Computed values

compound & space group & theory & remark & enthalpy of formation [eV/atom] \\
\hline
Mn1 Pt6 Sc4 Ti1 & P$\bar{3}$m1, No. 164 & DFT (PBEsol) & - & -0.98 \\
Cs2 O4 P1 Tl1 & Imm2, No. 44 & MACE-MPA-0 (machine-learned potential) & - & -2.04 \\
ScTiHfN & P-3m1 & SCAN+rVV10 & - & -1.05 \\
Mg1 Zn1 Zr1 & P4/nmm, No. 129 & HSE06 hybrid DFT & - & -0.13 \\
Cu4 Ni1 U1 & F$\bar{4}$3m, No. 216 & MACE-MPA-0 (machine-learned potential) & - & 0.06 \\
Te1 Zr7 & Fm$\bar{3}$m, No. 225 & MS2 & doubtful: it includes the strain energy of another functional's geometry & -0.22 \\
ordered Hf$_{0.8}$Zr$_{0.2}$S$_{2}$ & P$\bar{3}$m1, No. 164 & HSE06 hybrid DFT & doubtful: it includes the strain energy of another functional's geometry & -1.73 \\
Co4 Ni1 Pt2 Ru1 & R$\bar{3}$m, No. 166 & r2SCAN meta-GGA & - & 0.04 \\
Cu2 Pt2 Zn1 & R$\bar{3}$m, No. 166 & mBEEF & doubtful: it includes the strain energy of another functional's geometry & -0.12 \\
C$_{6}$H$_{4}$BCl$_{3}$N$_{2}$S & C2/m, No. 12 & r2SCAN+D3(BJ) & - & -0.29 \\
As3 Ge2 P1 Sn2 & C2, No. 5 & MACE-MPA-0 (machine-learned potential) & - & 0.11 \\
Zr4Ti4Ag3Au & I4mm & HSE06 hybrid DFT & - & -0.13 \\